Simulation summary

* monoclinic Ba2Cu2P2Te2O13 [C2/c, no. 15]: r2SCAN dE_g/dP -0.2 meV/GPa, computed dE_g/d ln V 0.01 eV, computed volume deformation potential of the minimum direct band gap -1.17 eV, fractional change in magnetic moment per fractional change in volume 0.07, inverse volume compressibility 53.9 GPa
* monoclinic RbK2GeF8 [P2/m, no. 10]: r2SCAN unsigned quadrupole coupling constant (QCC) of K 1.29 MHz, highest K NQR frequency 0.657 MHz, EFG V_zz (Ge) 1.39 ×10²¹ V/m², (V_xx − V_yy)/V_zz at the Ge site 0.21, unsigned quadrupole coupling constant (QCC) of Ge 6.58 MHz, highest Ge NQR frequency 1.09 MHz
* orthorhombic Sr3Ca2Mg [Cmmm, no. 65]: r2SCAN enthalpy of formation 0.0 eV/atom
* Pd2Pt3Cu2 [C2/m]: r2SCAN interband ε_2 at 3 eV 11, interband ε_2 at 5 eV 5.2